r2SCAN+U run on MoSn₂Ba₃O₉ (C2/m) finished: Mo spin moment magnitude (with SOC) = 1.11 μ_B
r2SCAN+U+rVV10 run on Tl2MnBr3Cl (Immm) finished: Mn spin moment magnitude (with SOC) = 4.40 μ_B
r²SCAN run on AuAgHf (I4mm) finished: Hf spin moment magnitude (with SOC) = 0.15 μ_B, total spin magnetization with SOC = 0.28 μB per formula unit
r²SCAN run on Zn₂Rh₂CoFeTa₂ (P4̄m2) finished: Fe spin moment magnitude (with SOC) = 1.66 μ_B, Co spin moment magnitude (with SOC) = 1.42 μ_B, total spin magnetization with SOC = 0.22 μB per formula unit
r2SCAN+U run on LiTl2V3F12 (R-3m) finished: V spin moment magnitude (with SOC) = 1.51 μ_B, total spin magnetization with SOC = 6.00 μB per formula unit
r2SCAN+U run on UTlCsCl₆ (P3̄1c) finished: U spin moment magnitude (with SOC) = 1.77 μ_B, total spin magnetization with SOC = 1.90 μB per formula unit
r²SCAN run on RbPuO₅As (C2/c) finished: Pu spin moment magnitude (with SOC) = 3.31 μ_B, total spin magnetization with SOC = 3.86 μB per formula unit
r²SCAN run on Zn₅Au₂Ti₄ (P2/m) finished: Ti spin moment magnitude (with SOC) = 0.89 μ_B
r²SCAN run on K4AmNb5O15 (C2/m) finished: Am spin moment magnitude (with SOC) = 6.01 μ_B, total spin magnetization with SOC = 6.38 μB per formula unit
r2SCAN+rVV10 run on RbLiReCl6 (P-31c) finished: Re spin moment magnitude (with SOC) = 1.79 μ_B
r2SCAN+U run on WMnYRbO₆ (P2₁) finished: Mn spin moment magnitude (with SOC) = 4.03 μ_B
r²SCAN run on OsYbB₂ (Pnma) finished: Yb spin moment magnitude (with SOC) = 0.13 μ_B
r²SCAN run on ReAg₆F₁₂ (R3̄) finished: Re spin moment magnitude (with SOC) = 1.09 μ_B, total spin magnetization with SOC = 0.98 μB per formula unit
r2SCAN+U run on Mo₂AcRbO₇ (P4/mmm) finished: Mo spin moment magnitude (with SOC) = 0.40 μ_B
r²SCAN run on Tl3Cu4USe6 (P21/c) finished: U spin moment magnitude (with SOC) = 1.35 μ_B
r2SCAN+rVV10 run on BaK₃I₄ (P6₃/mmc) finished: Ba spin moment magnitude (with SOC) = 0.24 μ_B, total spin magnetization with SOC = 1.00 μB per formula unit